Computed values

Formula & Space group & Method & Remark & Result \\
\hline
monoclinic Na$_3$Pr$_2$YO$_6$ & C2/c & DFT-HSE06 & 4f levels left out & calculated E$_{gap}$ 5.48 eV \\
CuO2 & Pnnm & r²SCAN+rVV10 & - & rigidity modulus 65 GPa; Young's modulus 175 GPa \\
rhombohedral Ru$_3$Pt$_2$ & R$\bar{3}$m & DFT-r2SCAN & - & V/N 14.2 Å³/atom \\
orthorhombic Tl$_4$RhRu$_3$O$_{14}$ & Pmna & DFT-r2SCAN & - & rigidity modulus 81 GPa; Young's modulus 210 GPa \\